Simulation summary

adsorbate-free Ru (0001) facet, N atom (bonded to N, and to 3 Ru of the surface) of intact adsorbed N2O, coverage 0.99 per nm²
functional: RPBE ΔSCF on r2SCAN+rVV10 geometries
remark: not checked against measurements; at best metastable, as a reacted form is lower
N 1s core-electron binding energy shift (ΔCEBE) from N-bound N in N$_{2}$O vapor, vacuum-referenced by adding the adsorbate-free surface's work function: -5.19 eV

amorphous In-Ga oxide (In:Ga = 3:1), O atom (bonded to 2 In and 1 Ga; 3.64 Å from the defect) at interstitial H (charge +1; as a hydroxyl; nearest metals Ga at 2.4 Å, In at 2.5 Å, Ga at 2.5 Å, In at 2.6 Å and In at 3.3 Å)
functional: DFT (r2SCAN)
remark: not checked against measurements; a learned potential made the glass; without the cell's charged background, about 0.2 eV higher per unit of positive charge; with the core hole its sign may differ
initial-state oxygen 1s core-electron binding energy minus its mean value in the film without defects: -0.14 eV
initial-state oxygen 1s core-electron binding energy minus that of the same atom without the defect: 0.16 eV

OH-terminated α-cristobalite SiO$_{2}$(101) bearing 4.9 single Si–OH groups per square nanometer, C atom (in a molecule with no bond to the surface; bonded to 3 H and O) of intact adsorbed MeOH, coverage 0.61 per nm²
functional: PBEsol ΔSCF on r2SCAN+rVV10 geometries
remark: not checked against measurements
C 1s ΔBE vs. C bonded to 3 H and O in MeOH gas: 0.16 eV

an isolated pair of neutral C and Tl atoms, lowest electronic state found, relative to the separate atoms
functional: scalar-relativistic Hartree-Fock
remark: not checked against measurements; lacks spin-orbit coupling, which matters here
pair interaction energy at an interatomic distance of 1.4 Å: 11.08 eV
pair interaction energy at an interatomic distance of 1.5 Å: 7.077 eV
pair interaction energy at an interatomic distance of 1.6 Å: 3.991 eV
pair interaction energy at an interatomic distance of 1.8 Å: 0.376 eV
pair interaction energy at an interatomic distance of 2 Å: -1.179 eV